Calculated properties

## PtKSi2P (I4mm)
r2SCAN with spin-orbit coupling results
mean spin-splitting energy ⟨ΔE⟩ at E_F (r²SCAN): 138 meV

## InIrAs (F-43m)
r2SCAN with spin-orbit coupling results
mean spin-splitting energy ⟨ΔE⟩ at E_F (r²SCAN): 243 meV

## Ta4C3SCl (R3m)
r2SCAN with spin-orbit coupling results
mean spin-splitting energy ⟨ΔE⟩ at E_F (r²SCAN): 100 meV

## Ta5C4SCl (P3m1)
r2SCAN with spin-orbit coupling results
mean spin-splitting energy ⟨ΔE⟩ at E_F (r²SCAN): 48 meV